Calculated properties

formula	system	method	remark	result
non-crystalline Si3N4 with 4.3 surface NH2 and 4.3 surface NH per square nanometer	reaction N-H* + WOCl4 → N-WOCl3* + HCl, 1.16 nm² cell, gas at 10 Pa	transition-state theory on HSE06-D3(BJ)//r²SCAN+rVV10	r2SCAN+rVV10 missed its lab check on sticking probabilities; its edge-sharing tetrahedra may be unusually reactive; one patch of a glass that a learned potential made; the saddle may be that of another motion; the slab has a lower form	log10 of the rate constant of the reverse reaction in s⁻¹ at 250 °C 12.1; log10 of the reaction probability per surface collision at 250 °C 0.0
amorphous MoO3 with 4.1 OH/nm² (model of the native oxide on Mo)	reaction MoF6 → MoF5* + F* (with one of the surface's OH pulled off it and onto the Mo, so that the unit has no bond to the surface), 1.46 nm² cell, gas at 10 Pa	transition-state theory on HSE06-D3(BJ)//r²SCAN+rVV10	r2SCAN+rVV10 missed its lab check on sticking probabilities; a product has no bond to the surface, and might desorb; from a constrained structure, not a true saddle; one patch of a glass that a learned potential made; with estimated vibrations	log10 of the rate constant of the reverse reaction in s⁻¹ at 250 °C 4.1
amorphous HfO2 with 6.7 OH/nm²	reaction O-H* + Hf(NMe2)4 → O-Hf(NMe2)3* + HNMe2 (Hf(NMe2)4 = tetrakis(dimethylamido)hafnium) at a full inhibitor layer of (dimethylamino)trimethylsilane (bound by SiMe3(NMe2) + H* → SiC3H9* + C2H7N; 2.5 per nm²), 1.19 nm² cell, gas at 10 Pa	transition-state theory on ωB97M-V//r²SCAN+rVV10	not checked against measurements; a surface atom is drawn up, over an unknown barrier; one patch of a glass that a learned potential made; the top may be a constrained point on the way into the layer; with estimated vibrations	log10 of the rate constant of the reverse reaction in s⁻¹ at 250 °C 4.3
bare Cu(111)	reaction HfCp(NMe2)3 → C11H22HfN3* + H* (by C-H scission; HfCp(NMe2)3 = (cyclopentadienyl)tris(dimethylamido)hafnium) at a full inhibitor layer of CF3COOH (bound by CF3COOH → C2O2F3* + ½ H2; 6.1 per nm²), less one molecule per cell,, 1.48 nm² cell, gas at 10 Pa	transition-state theory on optB88-vdW//r²SCAN+rVV10	not checked against measurements; a product has no bond to the surface, and might desorb; an unconfirmed saddle; the inhibitors move aside, over an unknown barrier; with estimated vibrations	log10 of the rate constant of the reverse reaction in s⁻¹ at 250 °C -1.5
clean (110) surface of molybdenum	reaction Mo(PhEt)2 → C16H19Mo* + H* (by C-H scission; Mo(PhEt)2 = bis(ethylbenzene)molybdenum), 1.12 nm² cell, gas at 10 Pa	transition-state theory on r²SCAN+rVV10	this method missed its lab check on sticking probabilities; a lower path may exist; crowded by its periodic images	log10 of the rate constant of the reverse reaction in s⁻¹ at 250 °C -0.8
clean (110) surface of tungsten	reaction HfI4 → HfI3* + I* at a full inhibitor layer of 3-hexyne (bound by hexyne → C6H9* + ½ H2; 3.4 per nm²), less one molecule per cell,, 1.48 nm² cell, gas at 10 Pa	transition-state theory on optB88-vdW//r²SCAN+rVV10	not checked against measurements; an unconfirmed saddle; with estimated vibrations	log10 of the rate constant of the reverse reaction in s⁻¹ at 250 °C 10.5; log10 of the reaction probability per surface collision at 250 °C -0.5
amorphous Ta2O5 with 4.7 OH per nm²	reaction pyridine → C5H5N(H)* (in which the surface's O-H bond parts, with what it took from the surface in brackets), 1.27 nm² cell, gas at 10 Pa	transition-state theory on optB88-vdW//r²SCAN+rVV10	r2SCAN+rVV10 missed its lab check on sticking probabilities; from a constrained structure, not a true saddle; one patch of a glass that a learned potential made; the product isn't quite the equation's; the slab has a lower form; with estimated vibrations	log10 of the rate constant of the reverse reaction in s⁻¹ at 250 °C 12.2
bare (100) face of TiN	reaction Mo(NMe2)4 → C8H23MoN4* + H* (by C-H scission, on the surface's metal atoms; Mo(NMe2)4 = tetrakis(dimethylamido)molybdenum) at a full inhibitor layer of bis(dimethylamino)dimethylsilane (bound by SiMe2(NMe2)2 → SiC4H12N* + C2H6N*; 1.1 per nm²), 1.78 nm² cell, gas at 10 Pa	transition-state theory on rev-vdW-DF2//r²SCAN+rVV10	not checked against measurements; its electronic state is in doubt; other bonds change too; with estimated vibrations	log10 of the rate constant of the reverse reaction in s⁻¹ at 250 °C 3.9
clean (0001) surface of ruthenium	reaction [C4H7O]* + MoCl5 → Cl* + [C4H7O]MoCl4* at a full inhibitor layer of butanal (bound by butanal → C4H7O* + ½ H2; 3.8 per nm²), 1.57 nm² cell, gas at 10 Pa	transition-state theory on optB88-vdW//r²SCAN+rVV10	not checked against measurements; from a constrained structure, not a true saddle; the rate leaves out the wait in a deeper state, so may be far too fast; the top may be a constrained point on the way into the layer; with estimated vibrations	log10 of the rate constant of the reverse reaction in s⁻¹ at 400 °C -1.5; log10 of the reaction probability per surface collision at 400 °C 0.0
bare Co(0001)	reaction C4H9S* → C4H9* + S* at a full inhibitor layer of butanethiol (bound by BuSH → C4H9S* + ½ H2; 6.1 per nm²), 1.47 nm² cell	transition-state theory on optB88-vdW//r²SCAN+rVV10	r2SCAN+rVV10 missed its lab check on layers' densities and losses; other bonds change too; the products may lie far above their lowest places	log10 of the rate constant of the reverse reaction in s⁻¹ at 250 °C 12.8
amorphous SiO2 with 4.1 OH/nm²	reaction O-H* + Al(iBu)3 → O-Al(iBu)2* + isobutane (Al(iBu)3 = triisobutylaluminium), 1.45 nm² cell, gas at 10 Pa	transition-state theory on HSE06-D3(BJ)//r²SCAN+rVV10	r2SCAN+rVV10 missed its lab check on sticking probabilities; one patch of a glass that a learned potential made; the reference surface relaxed to a lower form; the slab has a lower form	log10 of the rate constant of the reverse reaction in s⁻¹ at 250 °C -5.6; log10 of the reaction probability per surface collision at 250 °C 0.0
amorphous Si2N2O slab bearing NH2 (1.7 nm⁻²), OH (3.4 nm⁻²) and NH (3.4 nm⁻²)	reaction O-H* + RuO4 → O-RuO3(OH)*, 1.18 nm² cell, gas at 10 Pa	transition-state theory on HSE06-D3(BJ)//r²SCAN+rVV10	r2SCAN+rVV10 missed its lab check on sticking probabilities; its edge-sharing tetrahedra may be unusually reactive; its electronic state is in doubt; one patch of a glass that a learned potential made; the slab has a lower form	log10 of the rate constant of the reverse reaction in s⁻¹ at 250 °C 9.6
native cobalt oxide, modelled as wurtzite CoO(0001) with 5.7 bridging OH/nm²	reaction [C2H3O2]* + HfCl4 → Cl* + [C2H3O2]HfCl3* at a full inhibitor layer of acetic acid (bound by AcOH + OH* → C2H3O2* + H2O; 5.7 per nm²), 1.40 nm² cell, gas at 10 Pa	transition-state theory on HSE06-D3(BJ)//r²SCAN+rVV10	not checked against measurements; a higher saddle may lie on the way; an unconfirmed saddle; in the adsorbed product the ligand only bridges to the surface; with estimated vibrations	log10 of the rate constant of the reverse reaction in s⁻¹ at 250 °C 0.9
bare C54-phase TiSi2(001)	reaction AcOH → OAc* + H* (by O-H scission, with further changes of bonds; AcOH = acetic acid), 1.57 nm² cell, gas at 10 Pa	transition-state theory on rev-vdW-DF2//r²SCAN+rVV10	this method missed its lab check on sticking probabilities; its electronic state is in doubt; other bonds change too; the slab has a lower form	log10 of the rate constant of the reverse reaction in s⁻¹ at 250 °C 0.7; log10 of the reaction probability per surface collision at 250 °C 0.0
Cu2O(100) with 5.6 bridging OH/nm² (model of native copper oxide)	reaction [C6H6N]* + MoCl5 → Cl* + [C6H6N]MoCl4 at a full inhibitor layer of aniline (bound by aniline + OH* → C6H6N* + H2O; 4.2 per nm²), 1.43 nm² cell, gas at 10 Pa	transition-state theory on optB88-vdW//r²SCAN+rVV10	not checked against measurements; a surface atom is drawn up, over an unknown barrier; from a constrained structure, not a true saddle; in the adsorbed product the ligand only bridges to the surface; its electronic state is in doubt; other bonds change too; with estimated vibrations	log10 of the rate constant of the reverse reaction in s⁻¹ at 400 °C 6.2
AlN(0001), with NH2 on three in four of the top Al atoms and NH3 on the rest	reaction N-H* + SiMe2(NMe2)2 → N-SiMe2(NMe2)* + HNMe2 (SiMe2(NMe2)2 = bis(dimethylamino)dimethylsilane), 1.00 nm² cell, gas at 10 Pa	transition-state theory on r²SCAN+rVV10	this method missed its lab check on sticking probabilities; includes a surface proton's move; the polar slab has an unscreened field	log10 of the rate constant of the reverse reaction in s⁻¹ at 250 °C -5.4
hydroxylated monoclinic ZrO2(-111), with 4.5 bridging OH per nm²	reaction O-H* + Hf(MeCp)2Me(OMe) → O-Hf(MeCp)2Me* + MeOH (Hf(MeCp)2Me(OMe) = methoxo(methyl)bis(methylcyclopentadienyl)hafnium), 1.33 nm² cell, gas at 10 Pa	transition-state theory on r²SCAN+rVV10	this method missed its lab check on sticking probabilities; a lower path may exist	log10 of the rate constant of the reverse reaction in s⁻¹ at 250 °C 5.6; log10 of the reaction probability per surface collision at 250 °C 0.0
a-WO3 surface (4.1 OH nm⁻²) representing the native oxide of tungsten	reaction RuO4 → RuO4 (which only trades O with the surface, and is left with no bond to it), 1.46 nm² cell, gas at 10 Pa	transition-state theory on ωB97M-V//r²SCAN+rVV10	r2SCAN+rVV10 missed its lab check on sticking probabilities; a product has no bond to the surface, and might desorb; its electronic state is in doubt; one patch of a glass that a learned potential made; the saddle covers only part of the step; the saddle may be that of another motion	log10 of the rate constant of the reverse reaction in s⁻¹ at 250 °C -1.6
amorphous TiO2 with 4.1 OH/nm²	reaction O-[C3H9Si]* + HfCl4 → O-HfCl3* + [C3H9Si]Cl at a full inhibitor layer of (dimethylamino)trimethylsilane (bound by SiMe3(NMe2) + H* → SiC3H9* + C2H7N; 3.4 per nm²), 1.46 nm² cell, gas at 10 Pa	transition-state theory on ωB97M-V//r²SCAN+rVV10	not checked against measurements; from a constrained structure, not a true saddle; includes a rearrangement of the surface; one patch of a glass that a learned potential made; the top may be a constrained point on the way into the layer; with estimated vibrations	log10 of the rate constant of the reverse reaction in s⁻¹ at 250 °C 1.1